DFT results

formula & symmetry & system & functional & remark & result \\
\hline
YCu3Al2 & P6/mmm & neutral Cu vacancy, 36-atom cell, from the pure elements & PET-MAD-S 1.6 (machine-learned potential) & - & formation enthalpy 1.46 eV \\
C$_5$V$_2$Zr$_3$ & R$\bar{3}$m & - & HSE12s & doubtful: the cell's symmetry or starting geometry may have kept it from a lower structure & average DOS within approximately ±0.4 eV of the Fermi level 0.243 states/eV per atom \\
C$_2$N$_3$Zr$_5$ & I4/mmm & (110) slab, 4.6 Å film & r2SCAN+rVV10 & - & surface energy σ 1.94 J/m^2 \\
AlCdInSe$_4$ & I$\bar{4}$ & P at the Se position, 1 in 20 & PBEsol & - & ΔE$_{sub}$ 2.00 eV \\
double perovskite BiLuO$_6$Sr$_2$ & - & - & r2SCAN & - & a-axis lattice constant 5.858 Å; b-axis lattice constant 5.949 Å; c lattice constant 10.18 Å \\
AlV$_5$ & Cmmm & - & PBEsol & - & Debye temperature from elastic constants 465.6 K \\
HfS$_6$SnZr & R3 & - & SevenNet-l3i5+D3(BJ) (machine-learned potential) & - & formation energy -1.26 eV per atom \\
D024 Pd$_3$Ti & P6$_3$/mmc & Pt at the Ti position (site 1 of 2), 1 in 12 & HSE06 & doubtful & ΔE$_{sub}$ 2.76 eV \\
BaBiFMg & P4/nmm & (100) slab, 7.0 Å film & HSE06 & - & average nearest-neighbor distance ⟨d$_{NN}$⟩ 2.698 Å; distance between the top and bottom atomic planes of the slab 5.108 Å; minimum nearest-neighbour distance 2.498 Å \\
Cr$_2$FeSe$_4$ & C2/m & - & HSE06 & doubtful: the run may have ended in a false, metastable or unconverged electronic or spin state & calculated band gap 0.00 eV \\
NbMo4Cr & P4/mmm & (101) surface, 11.8 Å film & r2SCAN+rVV10 & - & surface energy σ 3.55 J/m^2 \\
delafossite CuO$_2$Y & R$\bar{3}$m & Ge at the Cu position, 1 in 7 & PBEsol & doubtful: the result may have an error that comes from the set-up or the analysis & maximum local spin moment 0.109 μB \\
Pt3Cu2Al10 & C2/m & neutral Al vacancy (site 2 of 5), 45-atom cell, from the pure elements & MACE-MPA-0 (machine-learned potential) & - & formation enthalpy 1.99 eV \\
Ir$_2$O$_6$Y & P$\bar{3}$1m & (11$\bar{2}$0) slab, 5.2 Å film & PBEsol & not the ground state & magnetization M 0.08 μB per atom \\
O$_3$SSn$_2$ & R$\bar{3}$m & - & PBEsol & - & static dielectric constant ε$_0$ 9.2 \\
Mg$_2$PtSr & Cmcm & (001) slab, 4.1 Å film & r2SCAN & - & average nearest-neighbor distance ⟨d$_{NN}$⟩ 2.764 Å; distance between the top and bottom atomic planes of the slab 2.922 Å; minimum nearest-neighbour distance 2.661 Å \\